{"compound": "Hf2Co3Ge", "space_group": "P6_3/mmc", "method": "MACE-MPA-0 (machine-learned potential)", "lowest optical-branch frequency at the BZ center (negative for an imaginary mode) [1/cm]": 64.57}
{"compound": "Ba2SrCa", "space_group": "F-43m", "method": "PBEsol", "lowest optical-branch frequency at the BZ center (negative for an imaginary mode) [1/cm]": 66.40}
{"compound": "Pd7In3", "space_group": "C2/m", "method": "PBEsol", "lowest optical-branch frequency at the BZ center (negative for an imaginary mode) [1/cm]": 67.84}
{"compound": "LaAgAl4Ge2", "space_group": "R-3m", "method": "PET-OMat-S (machine-learned potential)", "lowest optical-branch frequency at the BZ center (negative for an imaginary mode) [1/cm]": 36.71}
{"compound": "ReSTe", "space_group": "P-1", "method": "PET-MAD-S 1.6+D3(BJ) (machine-learned potential)", "lowest optical-branch frequency at the BZ center (negative for an imaginary mode) [1/cm]": 103.2}
{"compound": "MgRu2Ge2", "space_group": "I4/mmm", "method": "PET-OMAD-S (machine-learned potential)", "lowest optical-branch frequency at the BZ center (negative for an imaginary mode) [1/cm]": 120.0}
{"compound": "MnZnF4", "space_group": "P21/c", "method": "PBEsol", "remark": "not the ground state", "lowest optical-branch frequency at the BZ center (negative for an imaginary mode) [1/cm]": 57.09}
{"compound": "Ti2TaSn", "space_group": "P4/mmm", "method": "PBEsol", "lowest optical-branch frequency at the BZ center (negative for an imaginary mode) [1/cm]": 129.4}
{"compound": "VPd2Cu", "space_group": "P4/mmm", "method": "SevenNet-0 (machine-learned potential)", "lowest optical-branch frequency at the BZ center (negative for an imaginary mode) [1/cm]": 78.77}
{"compound": "Sc2ZrGa2", "space_group": "P4/mbm", "method": "PET-OMAD-S (machine-learned potential)", "lowest optical-branch frequency at the BZ center (negative for an imaginary mode) [1/cm]": 85.85}
{"compound": "SrCa2Al", "space_group": "P4/mmm", "method": "SevenNet-0 (machine-learned potential)", "lowest optical-branch frequency at the BZ center (negative for an imaginary mode) [1/cm]": 55.39}
{"compound": "LaCu3P2", "space_group": "C2/m", "method": "MACE-MPA-0 (machine-learned potential)", "lowest optical-branch frequency at the BZ center (negative for an imaginary mode) [1/cm]": 65.23}
{"compound": "ScZr4Ru5", "space_group": "P4/mmm", "method": "PBEsol", "lowest optical-branch frequency at the BZ center (negative for an imaginary mode) [1/cm]": 53.55}
{"compound": "Ba3Cu2O5", "space_group": "Immm", "method": "MACE-MPA-0 (machine-learned potential)", "lowest optical-branch frequency at the BZ center (negative for an imaginary mode) [1/cm]": 68.92}
{"compound": "Hf3RuPd2", "space_group": "P4/mmm", "method": "PBEsol", "lowest optical-branch frequency at the BZ center (negative for an imaginary mode) [1/cm]": 58.61}
{"compound": "Ca2LaCu", "space_group": "P4mm", "method": "PET-MAD-S 1.6 (machine-learned potential)", "lowest optical-branch frequency at the BZ center (negative for an imaginary mode) [1/cm]": 69.62}
{"compound": "CuSnSb", "space_group": "F-43m", "method": "PBEsol", "lowest optical-branch frequency at the BZ center (negative for an imaginary mode) [1/cm]": 91.86}
{"compound": "TaW2Mo8", "space_group": "C2/m", "method": "EAM (force field)", "lowest optical-branch frequency at the BZ center (negative for an imaginary mode) [1/cm]": 126.5}
{"compound": "Sc4TiIn5", "space_group": "P4/mmm", "method": "PBEsol", "lowest optical-branch frequency at the BZ center (negative for an imaginary mode) [1/cm]": 47.56}
{"compound": "Ta3W2C5", "space_group": "Immm", "method": "MACE-MPA-0 (machine-learned potential)", "lowest optical-branch frequency at the BZ center (negative for an imaginary mode) [1/cm]": 21.02}
{"compound": "ordered TiTa0.5Nb1.5", "space_group": "P-1", "method": "PET-OMat-S (machine-learned potential)", "lowest optical-branch frequency at the BZ center (negative for an imaginary mode) [1/cm]": 75.01}
{"compound": "NiGeO3", "space_group": "R-3", "method": "PBEsol", "lowest optical-branch frequency at the BZ center (negative for an imaginary mode) [1/cm]": 172.2}
{"compound": "ScNb2Si2", "space_group": "P4/mbm", "method": "PBEsol", "lowest optical-branch frequency at the BZ center (negative for an imaginary mode) [1/cm]": 159.4}
{"compound": "Ca6Pt5Au", "space_group": "Immm", "method": "MACE-MPA-0 (machine-learned potential)", "lowest optical-branch frequency at the BZ center (negative for an imaginary mode) [1/cm]": 29.43}